First-principles data

According to r²SCAN+rVV10, Na3Mg4Sn4 in Immm (face: (0 0 1)) (remark: with most of the surface rearranged) has a share of the equilibrium shape on {001} of 3 %.
According to r²SCANh, Bi12CaO38Sr7 in R3 has a volume of 16 Å³/atom.
According to DFT (r2SCAN), a (21-31)-oriented surface of Cu3LaSe3 in P-31m has a surface energy of 0.4 J/m2.
At the hybrid DFT (HSE06) level, AgCr5S8 in P2_1/m shows a calculated least direct gap of 1.38 eV.
According to r²SCAN+rVV10, Ag16Al7BiGa8Te32 in I-4 has a density of 5.72 g/cm³, an energy above competing phases of 15 meV/atom and a cohesive energy of 3.18 eV/atom.
Experimentally, F2Fe (amorphous) has a saturation moment per atom of 1.3 μB (film, approximate; saturated at high field, below 21 K, magnetization). According to DFT (r2SCAN), rutile F2Fe has a net moment of 0.0 μB/atom.
At the r²SCAN+U level, Ba16Co15FeO48 in P1 shows a density of 6.07 g/cm³ and an energy above competing phases of 1 meV/atom.
At the r²SCAN+rVV10 level, a neutral Ge vacancy defect in Ge3Te4 in R-3m shows a change of the net moment by a vacancy of 0.00 μB.
At the DFT (r2SCAN) level, Li7NbO6 in R3 shows a volume of 9 Å³/atom.
At the DFT (r2SCAN) level, the (201) surface of La8Sc7GaO24 in P-1 shows a surface energy of 1.2 J/m2.
According to r²SCAN+rVV10, CdIn2Se4 in I-42m has a volume of 28 Å³/atom.
According to DFT (r2SCAN), a (103)-oriented surface of ErFe2Si2 in I4/mmm has a work function of 4.0 eV.
According to DFT (r2SCAN), Ge6LuMn6 in P6/mmm has an energy of the cheapest swap of two unlike atoms of 2.41 eV.
At the r²SCAN+rVV10 level, Cd24Hg7PtTe32 in P-42m (NSP calculation) shows an energy of formation of -0.4 eV/atom.
At the DFT (r2SCAN) level, Al2O7Si2 in C2/m shows a shear modulus of 76 GPa and a Young's modulus of 201 GPa.
According to RPBE, a (111)-oriented surface of AuGa2Ti in P4/mmm has an adsorption energy of whole H2 in RPBE of -0.22 eV.